## tetragonal Fe2 Pt9 Sc1 (P4/mmm)
PBEsol+DMFT results
remark: not the ground state
maximum dynamically screened moment of a d shell in the paramagnetic state: 2.922 μB
maximum instantaneous local moment of a d shell: 3.053 μB

## Ca2MnO4 (Pbam), (010) surface, 9.2 Å film
PBEsol+DMFT results
maximum dynamically screened moment of a d shell in the paramagnetic state: 3.008 μB
maximum instantaneous local moment of a d shell: 3.201 μB

## C2 Ti1 V2, thin (11-20)-oriented layer, ~7 Å thick, indexed on the ordered crystal's axes, outermost Ti replaced by Zr
PBEsol+DMFT results
maximum dynamically screened moment of a d shell in the paramagnetic state: 0.481 μB
maximum instantaneous local moment of a d shell: 1.897 μB
quasiparticle mass renormalisation: 1.328

## cubic Fe4 Hf1 Mo1 (F-43m), neutral Mo vacancy, cell size N_atoms = 24
PBEsol+DMFT results
maximum dynamically screened moment of a d shell in the paramagnetic state: 0.795 μB
maximum instantaneous local moment of a d shell: 1.945 μB